Calculated properties

* (0001)-oriented α-Al2O3 with its surface hydroxylated to 15.3 bridging OH per nm², Ti atom (bonded to 4 O, and to O of the surface) of intact adsorbed Ti(OMe)4, surface concentration Γ = 0.73 nm⁻²: PBEsol ΔSCF on r2SCAN+rVV10 geometries (remark: not checked against measurements; less sure, as electrons probably drifted into a level that the hole pulls down; less sure for a transition metal in a compound) core-level Ti 2p3/2 binding-energy shift (relative to Ti bonded to 4 O in gaseous Ti(OMe)4) -0.63 eV